DFT results

Task: estimate the r2SCAN+rVV10 result for TlScZrS6 (space group C2/m, No. 12).
Answer: D_calc 4.49 g/cm3 and energy of cohesion 4.77 eV atom⁻¹

Task: estimate the DFT-PBE result for scheelite-type LaAsO4.
Answer: D_calc 5.63 g/cm3, energy relative to competing phases 17 meV per atom and energy of cohesion 5.63 eV atom⁻¹